First-principles data

PBE+D3(BJ) run on Pt₃S₂Se₄ (C2/m), (001) plane strained biaxially by -2.4% finished: lowest optical phonon at the zone centre (negative if imaginary) = 91.07 cm⁻¹